{"formula": "formation of CH₃CHCHC* and H* from adsorbed CH₃CH₂CHC on (010)-oriented ScSi with Sc/Si surface termination (Miller indices for c < a < b)", "xc": "RPBE//rev-vdW-DF2", "remark": "the program warned about an electronic state", "forward activation barrier from the adsorbed reactant [eV]": 0.86}